Simulation summary

| formula | space group | case | functional | remark | work function Φ [eV] |
|---|---|---|---|---|---|
| MnRhCoSi(1 1 0) slab | F-43m, no. 216 | 6.1 Å thin film | HSE06 hybrid DFT | doubtful | 4.57 |